First-principles data

| crystal | symmetry | functional | elastic constant C33 [GPa] | elastic constant C44 [GPa] | Poisson's ratio (Hill average) | longitudinal speed of sound in a polycrystal [km/s] | transverse speed of sound in a polycrystal [km/s] | elastic Debye temperature [K] |
|---|---|---|---|---|---|---|---|---|
| hexagonal lanthanum palladium silicide LaPdSi | P63/mmc | N12 | 117.5 | 39.37 | 0.342 | 4.622 | 2.265 | 272.6 |